Computed values

Sr6RhN (space group C2/m) / r2SCAN+rVV10 / magnetisation 0.007 T / spin polarisation at Fermi level 10 %
Fe2Co3Ni2 (space group C2/m) / r2SCAN / magnetisation 1.88 T / spin polarisation at Fermi level -62 %
Hf4FeIr3 (space group I4/mmm) / r2SCAN / magnetisation 0.16 T / spin polarisation at Fermi level 29 %
L12 Fe3Ge / r2SCAN / magnetisation 1.85 T / spin polarisation at Fermi level 19 %; vs expt.: saturation moment per atom 1.65 μB (cubic)
Ca3YTi4O12 (space group No. 6) / r2SCAN / magnetisation 0.050 T / spin polarisation at Fermi level 55 %
Co3C (space group Pnma) / r2SCAN / magnetisation 1.27 T / spin polarisation at Fermi level -60 %
CoTa2Se6 (space group No. 2) / r2SCAN+rVV10 / magnetisation 0.048 T / spin polarisation at Fermi level -50 %
vanadium(IV) oxide (space group No. 51) / r2SCAN+U / magnetisation 0.39 T
WO2 (space group P42/mnm) / r2SCAN+U / magnetisation 0.67 T / spin polarisation at Fermi level 100 %
brownmillerite-type Ca2MnAlO5 / r2SCAN+U / magnetisation 0.43 T / spin polarisation at Fermi level 100 %
Mn3O5 (space group No. 2) / r2SCAN+U / magnetisation 1.55 T / spin polarisation at Fermi level 100 %
ZnCr3(SO4)6 (space group No. 146) / r2SCAN / magnetisation 0.22 T / spin polarisation at Fermi level 100 %
GeV2O6 (space group P-1) / r2SCAN / magnetisation 0.25 T / spin polarisation at Fermi level 100 %
Ce2OBr3 (space group No. 12) / r2SCAN+rVV10 / magnetisation 0.071 T
Y6PdTe2 (space group No. 62) / r2SCAN+rVV10 / magnetisation 0.012 T / spin polarisation at Fermi level 5 %
Ruddlesden–Popper Sr3V2O7 (space group I4/mmm) / r2SCAN / magnetisation 0.16 T / spin polarisation at Fermi level 100 %